peroxide-type STH defect (q = +2) in a-InGaZnO4 (270 K/ps quench), on atoms within a few Å of an O site at the top of the valence band, originally bonded to Zn at 1.94 Å, Zn at 1.99 Å, Zn at 2.00 Å, In at 2.22 Å | HSE (remark: a learned potential made the glass; not checked against measurements, and a related check on crystals missed; a single hole may be bound too weakly; one site in one model; includes a lasting rearrangement of the glass) | effective electron–electron correlation energy U: -0.86 eV